DFT results

AlN(0001) with NH3 adsorbed on a quarter of the first-layer Al atoms and NH2 on all the others, F atom (in C5HF6O2, which has no bond to the surface; bonded to C; one of 6 alike) of reacted hexafluoroacetylacetone (enol) (split into C5HF6O2 (with no bond to the surface) and H (on N)), coverage 1.00 per nm² by r2SCAN on r2SCAN+rVV10 geometries (remark: the slab has an unscreened polarization field; other products may be lower) => ground-state q_Bader(F) -0.67 e, Bader charge on F in the core-hole state, including the charge of the hole 0.07 e, ΔN_Bader of the adsorbate (core-hole state minus ground state, overestimates charge transfer) 0.05, difference between the highest and lowest initial-state F 1s shifts of like atoms 0.18 eV
AlRh (Pm-3m), interstitial F (F_i) diffusion, at the highest saddle for diffusion in three dimensions, F next to 3 Al and 2 Rh by r2SCAN => q_Bader(F) -0.95 e, F Bader volume 8.4 Å³
clean MgO(100) slab, F atom (bonded to W, and to Mg of the surface; one of 4 alike) of intact adsorbed WF6, coverage 0.71 per nm² by r2SCAN on r2SCAN+rVV10 geometries (remark: a bond of the surface opens; less sure, as electrons probably drifted into a level that the hole pulls down) => Bader charge on F in the core-hole state, including the charge of the hole 0.00 e, ΔN_Bader of the adsorbate (core-hole state minus ground state, overestimates charge transfer) 0.23
bare Si(100) slab with p(2×2) dimer buckling, F atom (bonded to C; one of 3 alike) of intact adsorbed CF3COOH, coverage 0.85 per nm² by r2SCAN on r2SCAN+rVV10 geometries (remark: at best metastable, as a reacted form is lower) => ground-state q_Bader(F) -0.67 e, Bader charge on F in the core-hole state, including the charge of the hole 0.07 e, ΔN_Bader of the adsorbate (core-hole state minus ground state, overestimates charge transfer) 0.18, difference between the highest and lowest initial-state F 1s shifts of like atoms 0.08 eV
clean monoclinic HfO2(001) slab, F atom (in F5W; bonded to W; one of 2 alike) of reacted WF6 (split into F5OW (with O from the slab, on Hf) and F (on Hf)), coverage 0.95 per nm² by r2SCAN on r2SCAN+rVV10 geometries (remark: the surface is metastable, as it has a lower form; other products may be lower; less sure, as electrons probably drifted into a level that the hole pulls down) => Bader charge on F in the core-hole state, including the charge of the hole 0.07 e, ΔN_Bader of the adsorbate (core-hole state minus ground state, overestimates charge transfer) 0.35
pristine ruthenium (0001) substrate, F atom (bonded to C, and to Ru of the surface; F-C 1.41 Å, F-surface Ru 2.41 Å) of intact adsorbed hexafluorobutadiene, coverage 0.99 per nm² by r2SCAN on r2SCAN+rVV10 geometries => ground-state q_Bader(F) -0.64 e, Bader charge on F in the core-hole state, including the charge of the hole 0.00 e, ΔN_Bader of the adsorbate (core-hole state minus ground state, overestimates charge transfer) 0.67
Ti (P63/mmc), interstitial F (F_i) diffusion, at the highest saddle for diffusion in three dimensions, F next to 4 Ti by r2SCAN => q_Bader(F) -0.89 e, F Bader volume 9.7 Å³
bare Ir(111), F atom (bonded to Ir of the surface; one of 2 alike) of reacted XeF2 (split into Xe (on Ir) and 2 × F (on Ir)), coverage 0.98 per nm² by r2SCAN on r2SCAN+rVV10 geometries (remark: other products may be lower) => ground-state q_Bader(F) -0.58 e, Bader charge on F in the core-hole state, including the charge of the hole 0.00 e, ΔN_Bader of the adsorbate (core-hole state minus ground state, overestimates charge transfer) 0.48